Relaxed structures from a DFT study of Cd on In's site at the In core of the 30° Shockley partial in InP (F-43m)

They can include metastable forms and reference structures, such as a clean host or a free molecule. Learned potentials proposed many of the starting structures, and made any amorphous part.

The defect in the dipole's cell (CdIn287P288, net moment 1 μB), relaxed in r2SCAN:
576
Lattice="22.3452 -20.4671 0.9988 21.172 20.4671 -0.9253 0 0 16.707" pbc="T T T"
P 13.007 9.788 -0.405
P 27.513 9.773 -0.256
In 15.436 10.628 -0.276
In 29.907 10.646 -0.342
P 15.468 13.19 -0.253
P 17.895 6.388 -0.227
P 25.144 6.374 -0.193
In 20.316 7.226 -0.19
In 27.555 7.214 -0.244
P 20.285 9.782 -0.207
In 22.7 10.627 -0.201
P 22.7 13.184 -0.164
In 17.892 14.04 -0.174
In 25.106 14.033 -0.198
In 25.213 3.819 -0.131
P 17.966 16.599 -0.082
P 25.13 16.59 -0.116
In 20.39 17.469 -0.059
In 15.859 0.442 0.034
In 22.94 0.415 0.028
P 13.521 -0.48 0.139
In 28.001 -2.979 0.241
In 13.548 -3.036 0.293
P 30.529 -7.229 0.393
P 32.972 -3.742 0.375
In 11.176 -6.569 0.484
In 32.948 -6.325 0.486
P 11.226 -4.052 0.494
P 8.735 -7.278 0.618
In 6.347 -3.006 0.738
In 35.418 -2.956 0.838
P 6.393 -0.442 0.872
In 4.06 0.47 0.993
P 42.963 -0.44 1.097
In 40.57 0.429 1.161
P 4.409 3.004 1.244
P 35.655 -0.42 1.264
In 6.86 3.833 1.305
P 6.922 6.39 1.421
In 35.944 3.897 1.494
P 9.975 -0.638 1.631
P 35.973 6.447 1.561
In 9.36 7.204 1.618
P 11.893 2.921 1.718
P 33.554 3.167 1.713
In 31.16 7.289 1.728
P 31.126 9.84 1.724
In 11.796 10.668 1.665
In 14.303 3.826 1.845
P 14.245 6.383 1.764
P 28.769 6.383 1.833
P 16.655 9.786 1.824
In 26.316 10.623 1.841
In 28.825 3.82 1.922
P 21.525 6.377 1.905
In 16.67 7.228 1.852
In 23.94 7.221 1.897
P 23.905 9.778 1.884
In 19.076 10.631 1.881
P 19.093 13.19 1.917
P 26.306 13.181 1.875
In 21.509 14.043 1.934
P 19.181 2.976 1.955
P 26.417 2.971 1.958
In 21.595 3.822 1.971
P 21.567 16.601 2.026
In 23.979 17.467 1.999
P 24.174 -0.443 2.113
P 31.31 -0.44 2.061
In 12.244 0.41 2.143
In 19.346 0.427 2.135
In 26.571 0.422 2.082
In 33.546 0.713 2.148
In 21.941 -16.617 2.247
P 16.946 -0.426 2.185
P 19.535 -17.48 2.293
P 22.008 -14.059 2.334
In 24.423 -13.209 2.34
In 21.995 -6.392 2.34
P 21.929 -3.837 2.264
In 17.101 -2.98 2.299
In 24.342 -2.993 2.274
In 17.199 -13.188 2.395
P 17.205 -10.634 2.426
P 24.447 -10.65 2.372
In 19.611 -9.792 2.375
In 26.867 -9.805 2.417
P 19.584 -7.236 2.358
P 26.86 -7.245 2.387
In 14.751 -6.404 2.448
P 14.708 -3.846 2.408
P 29.242 -3.834 2.363
In 31.666 -2.961 2.414
In 29.282 -6.394 2.462
In 9.963 -3.103 2.477
P 31.727 -10.687 2.563
In 12.372 -9.82 2.57
P 12.356 -7.267 2.609
P 34.163 -7.223 2.601
In 7.533 -6.437 2.717
In 36.6 -6.41 2.825
P 7.559 -3.884 2.776
In 7.825 0.429 2.802
P 36.66 -3.849 2.911
In 39.106 -3.011 3.012
P 2.975 -0.439 3.1
P 39.366 -0.46 3.231
In 0.587 0.436 3.159
In 36.995 0.417 3.322
P 8.136 2.93 3.377
P 37.108 2.981 3.562
In 10.594 3.725 3.746
P 10.585 6.309 3.729
In 34.747 7.274 3.663
Cd 32.338 4.009 3.804
P 32.348 6.523 3.797
In 13.002 7.212 3.835
P 13.006 9.785 3.774
In 29.93 10.655 3.832
In 27.564 7.231 3.922
P 27.527 9.79 3.92
In 15.432 10.634 3.902
P 15.457 13.199 3.928
P 15.526 2.971 3.971
P 30.016 2.975 3.987
In 17.953 3.817 4.029
In 25.215 3.821 4.043
P 17.889 6.375 3.953
P 25.154 6.378 3.982
In 20.31 7.221 3.989
P 20.288 9.78 3.97
In 22.704 10.63 3.976
P 22.716 13.191 4.012
In 17.883 14.04 4.007
In 25.127 14.049 3.978
In 30.073 0.444 4.131
P 22.811 2.971 4.067
P 17.945 16.598 4.106
P 25.191 16.612 4.059
In 20.367 17.463 4.122
P 27.716 -0.469 4.206
P 20.581 -0.437 4.209
In 15.66 0.425 4.237
In 22.975 0.42 4.193
P 23.134 -17.474 4.334
In 25.554 -16.612 4.34
In 20.72 -2.988 4.348
In 18.329 -16.619 4.391
P 25.629 -14.055 4.434
In 20.798 -13.207 4.428
P 23.206 -7.245 4.436
In 18.379 -6.392 4.449
P 25.561 -3.853 4.381
P 18.319 -3.838 4.381
In 27.98 -3.005 4.425
P 13.221 -0.435 4.369
P 18.391 -14.059 4.471
In 28.053 -13.21 4.501
P 20.813 -10.648 4.462
P 28.09 -10.648 4.518
In 16.003 -9.793 4.525
In 23.226 -9.802 4.457
P 15.978 -7.241 4.519
In 25.625 -6.407 4.464
In 13.475 -2.987 4.475
P 13.61 -10.646 4.621
In 30.517 -9.801 4.631
P 30.53 -7.228 4.571
P 32.985 -3.75 4.556
In 11.114 -6.36 4.671
In 32.951 -6.334 4.664
P 11.057 -3.767 4.688
P 8.732 -7.256 4.796
In 6.435 -2.999 4.906
In 35.444 -2.989 5.001
P 6.739 -0.439 4.996
In 4.294 0.428 5.135
P 42.88 -0.444 5.287
In 33.547 0.699 5.33
P 35.785 -0.465 5.408
In 40.493 0.434 5.362
P 4.447 2.982 5.411
In 6.885 3.816 5.462
P 6.934 6.379 5.584
In 35.941 3.896 5.672
P 35.973 6.445 5.732
In 9.365 7.205 5.787
In 11.796 10.67 5.842
P 11.842 2.887 5.926
P 33.56 3.131 5.862
P 14.231 6.36 5.946
In 31.153 7.301 5.878
P 31.124 9.849 5.92
In 14.274 3.795 6.034
In 28.798 3.828 6.026
P 28.763 6.392 6.006
In 16.659 7.216 6.028
P 16.65 9.777 5.997
In 26.314 10.617 6.016
P 19.189 2.975 6.13
P 26.4 2.97 6.145
In 21.601 3.821 6.148
P 21.528 6.375 6.081
In 23.942 7.218 6.07
P 23.904 9.775 6.06
In 19.073 10.625 6.055
P 19.095 13.185 6.089
P 26.299 13.173 6.058
In 21.511 14.042 6.105
P 31.42 -0.407 6.186
P 21.574 16.601 6.19
In 23.985 17.476 6.156
P 16.968 -0.436 6.282
P 24.143 -0.449 6.307
In 19.363 0.425 6.271
In 26.531 0.42 6.279
In 21.927 -16.614 6.427
P 19.519 -17.478 6.471
P 22.001 -14.057 6.511
In 24.415 -13.2 6.519
P 24.446 -10.642 6.549
P 19.581 -7.237 6.543
In 21.991 -6.396 6.522
P 14.709 -3.856 6.535
P 21.923 -3.841 6.451
P 29.254 -3.823 6.538
In 17.101 -2.989 6.456
In 24.335 -2.997 6.455
In 17.199 -13.19 6.572
P 17.203 -10.635 6.61
In 19.609 -9.794 6.557
In 26.868 -9.8 6.598
P 26.864 -7.24 6.564
In 14.756 -6.412 6.605
In 29.287 -6.386 6.641
In 31.678 -2.933 6.583
In 12.104 0.402 6.564
P 31.729 -10.687 6.737
In 12.372 -9.826 6.697
P 12.359 -7.275 6.698
P 34.162 -7.223 6.782
In 7.528 -6.452 6.905
In 9.927 -3.103 6.917
In 36.594 -6.398 7.012
P 7.528 -3.904 6.997
P 36.642 -3.836 7.114
In 39.084 -2.993 7.197
P 3.004 -0.428 7.187
In 7.682 0.447 7.23
In 0.608 0.436 7.273
P 39.278 -0.437 7.435
In 36.885 0.47 7.568
P 8.092 2.966 7.579
P 9.933 -0.629 7.742
P 37.104 3.014 7.753
In 34.755 7.276 7.833
In 10.562 3.745 7.942
P 10.576 6.323 7.908
In 32.364 3.893 7.954
P 32.348 6.451 7.954
In 12.998 7.216 8.012
P 13.007 9.789 7.95
In 29.907 10.646 8.015
P 15.555 2.976 8.144
P 29.991 3.006 8.133
P 17.896 6.388 8.128
In 27.554 7.216 8.097
P 20.286 9.782 8.147
P 27.513 9.774 8.1
In 15.435 10.633 8.076
P 15.465 13.197 8.099
In 30.162 0.467 8.237
In 17.969 3.836 8.2
In 25.209 3.818 8.23
P 25.144 6.374 8.163
In 20.316 7.226 8.164
In 22.701 10.626 8.152
P 22.7 13.183 8.19
In 17.891 14.044 8.177
In 25.107 14.033 8.155
P 25.131 16.589 8.238
P 22.804 2.966 8.252
P 17.962 16.603 8.268
In 20.387 17.47 8.292
P 20.534 -0.434 8.397
P 27.776 -0.437 8.352
In 15.86 0.442 8.39
In 22.938 0.413 8.383
P 23.142 -17.475 8.499
In 25.563 -16.614 8.498
In 20.7 -2.986 8.526
P 13.523 -0.48 8.494
In 18.334 -16.615 8.578
P 18.392 -14.057 8.649
P 25.633 -14.057 8.599
In 20.798 -13.205 8.608
P 20.819 -10.647 8.64
In 23.231 -9.799 8.636
P 23.214 -7.241 8.613
In 18.361 -6.391 8.628
In 25.632 -6.397 8.64
P 18.293 -3.834 8.56
P 25.574 -3.84 8.556
In 13.548 -3.036 8.648
In 27.992 -2.98 8.596
In 28.061 -13.223 8.668
P 28.092 -10.658 8.692
In 15.981 -9.798 8.702
P 15.954 -7.239 8.699
P 30.528 -7.232 8.749
P 32.974 -3.747 8.732
P 13.572 -10.632 8.796
In 30.517 -9.805 8.807
In 11.176 -6.569 8.838
In 32.947 -6.328 8.842
P 11.226 -4.052 8.849
P 8.735 -7.279 8.977
In 6.347 -3.007 9.092
In 35.416 -2.927 9.196
P 6.394 -0.443 9.226
In 4.06 0.469 9.345
P 42.946 -0.437 9.443
In 40.548 0.428 9.502
P 35.611 -0.392 9.61
P 4.411 3.003 9.598
In 6.862 3.834 9.659
P 6.923 6.39 9.775
In 35.923 3.889 9.862
P 35.967 6.439 9.907
P 9.976 -0.638 9.986
In 9.361 7.205 9.972
In 11.796 10.671 10.02
P 11.893 2.922 10.072
P 33.519 3.129 10.051
P 14.245 6.383 10.118
In 31.149 7.282 10.05
P 31.13 9.83 10.084
In 14.303 3.826 10.198
P 28.763 6.386 10.185
In 16.67 7.229 10.205
P 16.654 9.788 10.175
P 23.904 9.778 10.239
In 19.075 10.633 10.233
In 26.313 10.623 10.195
P 26.305 13.181 10.23
P 31.261 -0.453 10.347
P 19.182 2.975 10.311
P 26.427 2.969 10.319
In 21.595 3.821 10.33
In 28.827 3.826 10.251
P 21.526 6.376 10.261
In 23.94 7.221 10.251
P 19.091 13.192 10.269
In 21.507 14.044 10.286
In 26.575 0.417 10.437
P 21.565 16.603 10.377
In 23.977 17.468 10.351
P 16.948 -0.428 10.54
P 24.175 -0.442 10.47
In 12.245 0.41 10.497
In 19.349 0.426 10.492
P 19.533 -17.483 10.645
In 21.939 -16.619 10.6
P 21.928 -3.838 10.618
In 24.34 -2.993 10.628
P 22.006 -14.061 10.687
In 17.197 -13.193 10.748
In 24.421 -13.211 10.694
P 24.445 -10.652 10.726
In 19.607 -9.794 10.729
P 19.582 -7.238 10.712
P 26.855 -7.249 10.741
In 21.993 -6.393 10.694
P 29.231 -3.84 10.715
In 17.101 -2.982 10.654
In 33.506 0.663 10.678
P 17.2 -10.639 10.778
In 26.865 -9.808 10.772
In 14.751 -6.407 10.801
In 29.277 -6.397 10.817
P 14.708 -3.849 10.762
In 9.963 -3.104 10.831
In 31.648 -2.952 10.754
P 31.728 -10.686 10.917
In 12.374 -9.823 10.917
P 12.356 -7.271 10.962
P 34.163 -7.22 10.957
In 7.532 -6.436 11.073
P 7.559 -3.883 11.131
In 36.598 -6.399 11.177
In 7.825 0.43 11.156
P 36.658 -3.839 11.265
In 39.105 -3.007 11.364
P 2.969 -0.438 11.45
In 0.579 0.436 11.505
P 39.367 -0.458 11.58
In 36.979 0.383 11.682
P 8.137 2.93 11.731
P 37.101 2.963 11.913
In 34.773 7.267 12.016
In 10.594 3.725 12.099
P 10.585 6.309 12.082
P 13.006 9.787 12.127
In 32.381 3.993 12.164
P 32.343 6.519 12.151
In 13.002 7.213 12.188
In 29.928 10.651 12.187
P 15.524 2.97 12.324
P 30.037 2.971 12.329
P 17.888 6.375 12.305
P 25.154 6.378 12.338
In 20.308 7.223 12.342
In 27.561 7.232 12.277
P 20.286 9.781 12.322
P 27.525 9.79 12.275
In 15.432 10.636 12.254
In 22.701 10.633 12.329
P 15.456 13.199 12.277
In 25.124 14.05 12.331
P 22.818 2.97 12.424
In 17.951 3.818 12.382
In 25.223 3.821 12.402
P 22.714 13.193 12.365
In 17.882 14.041 12.36
P 25.189 16.614 12.412
In 30.126 0.396 12.481
P 17.945 16.599 12.459
In 20.366 17.464 12.475
P 27.737 -0.451 12.563
P 20.588 -0.436 12.566
In 15.66 0.425 12.59
In 22.984 0.42 12.554
P 23.135 -17.475 12.684
In 18.32 -16.625 12.741
In 25.554 -16.611 12.692
P 18.319 -3.84 12.735
P 25.564 -3.846 12.735
In 20.721 -2.989 12.702
P 13.22 -0.436 12.722
P 18.389 -14.063 12.823
P 25.63 -14.055 12.787
In 20.796 -13.208 12.781
P 20.812 -10.648 12.815
In 23.226 -9.8 12.81
P 23.208 -7.243 12.79
In 18.377 -6.395 12.803
In 25.627 -6.402 12.818
In 13.475 -2.988 12.829
In 27.983 -2.993 12.778
In 28.054 -13.209 12.854
P 28.092 -10.647 12.871
In 16 -9.801 12.879
P 15.975 -7.248 12.872
P 30.533 -7.224 12.924
P 32.989 -3.73 12.901
P 13.601 -10.656 12.975
In 30.519 -9.797 12.984
In 11.113 -6.363 13.024
In 32.952 -6.314 13.015
P 11.057 -3.769 13.042
P 8.732 -7.26 13.15
In 6.432 -2.997 13.259
P 6.735 -0.437 13.349
In 35.457 -2.971 13.365
In 4.289 0.429 13.486
In 33.596 0.655 13.486
P 42.883 -0.444 13.638
In 40.496 0.431 13.713
P 35.843 -0.471 13.818
P 4.447 2.983 13.764
In 6.885 3.817 13.816
P 6.934 6.379 13.938
In 35.957 3.899 14.021
P 35.978 6.446 14.093
In 9.365 7.206 14.14
P 33.572 3.103 14.211
In 11.795 10.673 14.194
P 11.841 2.887 14.279
P 14.23 6.36 14.299
In 31.147 7.289 14.268
P 16.65 9.777 14.349
P 31.128 9.836 14.269
In 14.273 3.795 14.387
In 28.825 3.829 14.404
P 21.527 6.376 14.434
P 28.761 6.389 14.362
In 16.658 7.216 14.38
In 23.94 7.22 14.424
P 23.902 9.776 14.413
In 19.072 10.626 14.409
In 26.311 10.618 14.371
P 19.094 13.185 14.442
P 26.298 13.174 14.411
P 19.188 2.975 14.482
P 26.425 2.97 14.496
In 21.6 3.822 14.5
In 21.51 14.043 14.459
P 21.573 16.602 14.543
In 23.983 17.477 14.509
P 16.968 -0.437 14.636
P 31.48 -0.378 14.56
In 19.363 0.425 14.624
In 26.56 0.419 14.647
P 24.165 -0.443 14.667
P 19.521 -17.479 14.817
In 21.929 -16.614 14.776
P 21.928 -3.837 14.805
In 17.101 -2.989 14.809
In 24.341 -2.993 14.81
P 22.002 -14.056 14.864
In 17.207 -13.189 14.926
In 24.415 -13.198 14.872
P 24.447 -10.641 14.901
In 19.61 -9.792 14.91
P 19.582 -7.236 14.897
P 26.867 -7.236 14.917
In 21.994 -6.393 14.876
P 14.709 -3.858 14.888
P 29.26 -3.816 14.888
In 31.68 -2.906 14.926
In 12.102 0.402 14.917
P 17.203 -10.634 14.965
In 26.869 -9.797 14.951
In 14.756 -6.414 14.959
In 29.29 -6.379 14.991
P 31.73 -10.686 15.09
In 12.374 -9.828 15.057
P 12.358 -7.277 15.052
P 34.161 -7.218 15.132
In 7.526 -6.45 15.257
P 7.526 -3.902 15.349
In 9.926 -3.103 15.27
In 36.597 -6.407 15.366
P 36.652 -3.849 15.468
P 3.005 -0.427 15.541
In 39.091 -2.994 15.554
In 0.609 0.437 15.627
In 7.68 0.447 15.583
P 39.318 -0.442 15.806
In 36.933 0.466 15.928
P 8.091 2.966 15.933
P 9.931 -0.628 16.094
P 37.12 3.013 16.097
In 34.759 7.278 16.198
In 10.561 3.744 16.296
In 32.389 3.884 16.319
P 10.576 6.323 16.261
P 32.356 6.445 16.328
In 12.997 7.216 16.365
P 15.555 2.976 16.496
P 30.011 3.007 16.509
In 30.21 0.468 16.605
P 22.806 2.967 16.599
In 17.968 3.837 16.552
P 20.535 -0.433 16.748
P 27.815 -0.432 16.726
P 23.141 -17.474 16.851
In 18.346 -16.614 16.924
In 25.562 -16.613 16.851
P 18.294 -3.833 16.913
P 25.582 -3.836 16.911
In 20.701 -2.984 16.879
P 18.397 -14.055 17.004
P 25.633 -14.056 16.952
In 20.802 -13.203 16.961
In 28.061 -13.222 17.021
P 28.092 -10.656 17.045
P 20.821 -10.644 16.993
In 23.233 -9.796 16.989
P 23.218 -7.238 16.967
In 18.362 -6.39 16.982
In 25.636 -6.393 16.993
In 15.982 -9.796 17.058
P 15.955 -7.238 17.054
P 13.573 -10.629 17.154
In 30.518 -9.804 17.159
